Simulation summary

r2SCAN gives a film of RuO₂ on InP(110) an interfacial energy σ of -2.58 J m⁻².
r2SCAN+rVV10 predicts that orthorhombic Co₂Si(101) on a cubic Tm₂O₃(110) substrate has a minimum atom–atom distance between film and substrate of 1.68 Å and an interface dipole (ID) of 2.63 eV.
r2SCAN+rVV10 with HSE06 band edges gives a fcc Au(111) contact on tetragonal SrO₂(001) (remark: this method failed a lab check: a barrier's change between two metals on one substrate) an n-SBH of 3.02 eV and a p-SBH of 1.68 eV.
r2SCAN+rVV10 with HSE06 band edges gives the cubic GaSb(110)/tetragonal CuGaSe₂(101) interface a VBO (GaSb − CuGaSe₂) of 0.853 eV and a CBO (GaSb − CuGaSe₂) of 0.104 eV.
r2SCAN+rVV10 predicts that tetragonal Sn(101) on a tetragonal NbP(101) substrate has a work of separation of 1.95 J m⁻², a minimum atom–atom distance between film and substrate of 2.64 Å and a contact potential difference V_CPD of -0.439 eV.
r2SCAN+rVV10 with HSE06 band edges gives the α-ThSiO₄(100)/enargite Cu₃AsS₄(010) interface a VBO (ThSiO₄ − Cu₃AsS₄) of -3.18 eV and a CBO (ThSiO₄ − Cu₃AsS₄) of 2.66 eV.
r2SCAN+rVV10 with HSE06 band edges gives 1L-Bi₂Te₃/1L-In2Se3-down (remark: this method failed a lab check: barrier for holes) a VBO (In₂Se₃-down − Bi₂Te₃) of 0.144 eV.
r2SCAN+rVV10 gives CsCl-type SmRh(100) on a rock-salt KI(100) substrate a minimum atom–atom distance between film and substrate of 2.86 Å and an interface dipole (ID) of 1.77 eV.
r2SCAN+rVV10 predicts that perovskite LaRhO₃(100) on a cubic Si(110) substrate has a work of separation of 3.39 J m⁻², a minimum atom–atom distance between film and substrate of 1.67 Å and an interface dipole (ID) of -1.07 eV.
HSE06 + spin-orbit coupling gives the junction between In₀.₇₅Ga₀.₂₅As₀.₉₃₇₅P₀.₀₆₂₅ and InAs, coherently strained to (001)-oriented InAs a CBO (InAs − In₀.₇₅Ga₀.₂₅As₀.₉₃₇₅P₀.₀₆₂₅) of -0.0446 eV, a VBO (In₀.₇₅Ga₀.₂₅As₀.₉₃₇₅P₀.₀₆₂₅ − InAs) of 0.0651 eV, a computed band gap of In₀.₇₅Ga₀.₂₅As₀.₉₃₇₅P₀.₀₆₂₅ of 0.279 eV and a computed band gap of InAs of 0.300 eV.
r2SCAN+rVV10 with HSE06 band edges gives the orthorhombic SrCO₃(001)/hexagonal InGaO₃(0001) interface a VBO (SrCO₃ − InGaO₃) of 0.376 eV and a CBO (SrCO₃ − InGaO₃) of 3.48 eV.
r2SCAN+rVV10 predicts that P42/mnm Ti2N(110) on P21/c La2SiO5(100) has a minimum atom–atom distance between film and substrate of 2.01 Å and an interface dipole (ID) of 2.45 eV.